Calculated properties

According to r²SCAN, BaAgInGe2 (space group I-4m2, No. 119) has an optical reflectivity R at 450 nm of 49 %, an optical reflectivity R at 550 nm of 50 %, an optical reflectivity R at 633 nm of 49 % and an optical reflectivity R at 650 nm of 49 %. At the r²SCAN level, Y3Mg2AgAu3 (space group Amm2, No. 38) shows an optical reflectivity R at 450 nm of 58 %, an optical reflectivity R at 550 nm of 62 %, an optical reflectivity R at 633 nm of 59 % and an optical reflectivity R at 650 nm of 58 %. At the r²SCAN+rVV10 level, SrPdSb (space group I41md, No. 109) shows an optical reflectivity R at 450 nm of 41 %, an optical reflectivity R at 550 nm of 42 %, an optical reflectivity R at 633 nm of 47 % and an optical reflectivity R at 650 nm of 46 %. According to r²SCAN, La3Pt3Ga8 (space group C2/m, No. 12) has an optical reflectivity R at 450 nm of 56 %, an optical reflectivity R at 550 nm of 58 %, an optical reflectivity R at 633 nm of 59 % and an optical reflectivity R at 650 nm of 60 %. At the r²SCAN level, CaPd6Zn5 (space group Cmmm, No. 65) shows an optical reflectivity R at 450 nm of 46 %, an optical reflectivity R at 550 nm of 54 %, an optical reflectivity R at 633 nm of 63 % and an optical reflectivity R at 650 nm of 64 %. At the r²SCAN level, Pt6CuAl (space group P4/mmm, No. 123) shows an optical reflectivity R at 450 nm of 60 %, an optical reflectivity R at 550 nm of 66 %, an optical reflectivity R at 633 nm of 64 % and an optical reflectivity R at 650 nm of 64 %. At the r²SCAN level, KLi6RhO6 (space group R-3m, No. 166) shows an optical reflectivity R at 450 nm of 6 %, an optical reflectivity R at 550 nm of 14 %, an optical reflectivity R at 633 nm of 24 % and an optical reflectivity R at 650 nm of 24 %. According to r²SCAN, Ba2Pd6SnSb (space group C2/m, No. 12) has an optical reflectivity R at 450 nm of 54 %, an optical reflectivity R at 550 nm of 49 %, an optical reflectivity R at 633 nm of 51 % and an optical reflectivity R at 650 nm of 51 %. According to r²SCAN, Ca2Ni3Al9 (space group Cmcm, No. 63) has an optical reflectivity R at 450 nm of 60 %, an optical reflectivity R at 550 nm of 60 %, an optical reflectivity R at 633 nm of 58 % and an optical reflectivity R at 650 nm of 58 %. According to r²SCAN, CoPdSb4 (space group P2/m, No. 10) has an optical reflectivity R at 450 nm of 59 %, an optical reflectivity R at 550 nm of 58 %, an optical reflectivity R at 633 nm of 61 % and an optical reflectivity R at 650 nm of 60 %. At the r²SCAN level, La2YIn (space group P4/mmm, No. 123) shows an optical reflectivity R at 450 nm of 59 %, an optical reflectivity R at 550 nm of 59 %, an optical reflectivity R at 633 nm of 64 % and an optical reflectivity R at 650 nm of 65 %. According to r²SCAN, Ca4PdPt (space group C2/c) has an optical reflectivity R at 450 nm of 37 %, an optical reflectivity R at 550 nm of 63 %, an optical reflectivity R at 633 nm of 66 % and an optical reflectivity R at 650 nm of 66 %. At the r²SCAN level, Rh2Pd2Pt (space group Cmcm, No. 63) shows an optical reflectivity R at 450 nm of 75 %, an optical reflectivity R at 550 nm of 79 %, an optical reflectivity R at 633 nm of 81 % and an optical reflectivity R at 650 nm of 81 %. At the r²SCAN level, CaZnSi (space group P63/mmc, No. 194) shows an optical reflectivity R at 450 nm of 36 %, an optical reflectivity R at 550 nm of 53 %, an optical reflectivity R at 633 nm of 50 % and an optical reflectivity R at 650 nm of 47 %. At the r²SCAN level, BaTi2As2 (space group I4/mmm, No. 139) shows an optical reflectivity R at 450 nm of 34 %, an optical reflectivity R at 550 nm of 33 %, an optical reflectivity R at 633 nm of 29 % and an optical reflectivity R at 650 nm of 29 %. According to r²SCAN, Ni3RhSi4 (space group Pm, No. 6) has an optical reflectivity R at 450 nm of 47 %, an optical reflectivity R at 550 nm of 48 %, an optical reflectivity R at 633 nm of 48 % and an optical reflectivity R at 650 nm of 47 %. According to r²SCAN, La2ScPd3Ga4 (space group P-4m2, No. 115) has an optical reflectivity R at 450 nm of 49 %, an optical reflectivity R at 550 nm of 54 %, an optical reflectivity R at 633 nm of 64 % and an optical reflectivity R at 650 nm of 66 %. According to r²SCAN, Ag12GaSn3 (space group P4/mmm) has an optical reflectivity R at 450 nm of 61 %, an optical reflectivity R at 550 nm of 71 %, an optical reflectivity R at 633 nm of 86 % and an optical reflectivity R at 650 nm of 87 %. According to r²SCAN, Y6BiP3S2 (space group C2/m, No. 12) has an optical reflectivity R at 450 nm of 31 %, an optical reflectivity R at 550 nm of 26 %, an optical reflectivity R at 633 nm of 24 % and an optical reflectivity R at 650 nm of 23 %. According to r²SCAN, LaPt5Ge2 (space group Immm, No. 71) has an optical reflectivity R at 450 nm of 49 %, an optical reflectivity R at 550 nm of 52 %, an optical reflectivity R at 633 nm of 54 % and an optical reflectivity R at 650 nm of 54 %. According to r²SCAN, ScMnRhPt (space group F-43m, No. 216) has an optical reflectivity R at 450 nm of 38 %, an optical reflectivity R at 550 nm of 46 %, an optical reflectivity R at 633 nm of 55 % and an optical reflectivity R at 650 nm of 57 %. At the r²SCAN level, CaPt2GaGe (space group P4/nmm, No. 129) shows an optical reflectivity R at 450 nm of 45 %, an optical reflectivity R at 550 nm of 60 %, an optical reflectivity R at 633 nm of 68 % and an optical reflectivity R at 650 nm of 68 %. At the r²SCAN level, MoCuAl2 (space group Cmmm, No. 65) shows an optical reflectivity R at 450 nm of 51 %, an optical reflectivity R at 550 nm of 53 %, an optical reflectivity R at 633 nm of 53 % and an optical reflectivity R at 650 nm of 54 %. At the r²SCAN+rVV10 level, SrLa4Bi5 (space group Immm, No. 71) shows an optical reflectivity R at 450 nm of 36 %, an optical reflectivity R at 550 nm of 31 %, an optical reflectivity R at 633 nm of 32 % and an optical reflectivity R at 650 nm of 32 %. According to r²SCAN, LaPdPt2 (space group P4/mmm) has an optical reflectivity R at 450 nm of 51 %, an optical reflectivity R at 550 nm of 54 %, an optical reflectivity R at 633 nm of 51 % and an optical reflectivity R at 650 nm of 51 %. At the r²SCAN level, RhCu4Zn (space group C2/m, No. 12) shows an optical reflectivity R at 450 nm of 61 %, an optical reflectivity R at 550 nm of 64 %, an optical reflectivity R at 633 nm of 64 % and an optical reflectivity R at 650 nm of 63 %. According to r²SCAN+rVV10, AuTeSe (space group P2/c, No. 13) has an optical reflectivity R at 450 nm of 54 %, an optical reflectivity R at 550 nm of 65 %, an optical reflectivity R at 633 nm of 65 % and an optical reflectivity R at 650 nm of 64 %. At the r²SCAN level, ScTiAl4 (space group F-43m) shows an optical reflectivity R at 450 nm of 53 %, an optical reflectivity R at 550 nm of 61 %, an optical reflectivity R at 633 nm of 61 % and an optical reflectivity R at 650 nm of 61 %. According to r²SCAN, Ti4AlCO2 (space group P63/mmc, No. 194) has an optical reflectivity R at 450 nm of 49 %, an optical reflectivity R at 550 nm of 52 %, an optical reflectivity R at 633 nm of 57 % and an optical reflectivity R at 650 nm of 57 %. At the r²SCAN level, La2AgAu3 (space group Fmmm, No. 69) shows an optical reflectivity R at 450 nm of 48 %, an optical reflectivity R at 550 nm of 52 %, an optical reflectivity R at 633 nm of 64 % and an optical reflectivity R at 650 nm of 68 %. According to r²SCAN, Y3Ni7Ge4 (space group C2/m, No. 12) has an optical reflectivity R at 450 nm of 48 %, an optical reflectivity R at 550 nm of 53 %, an optical reflectivity R at 633 nm of 54 % and an optical reflectivity R at 650 nm of 55 %. At the r²SCAN+rVV10 level, Zr2AsTe2 (space group R-3m, No. 166) shows an optical reflectivity R at 450 nm of 39 %, an optical reflectivity R at 550 nm of 37 %, an optical reflectivity R at 633 nm of 39 % and an optical reflectivity R at 650 nm of 39 %.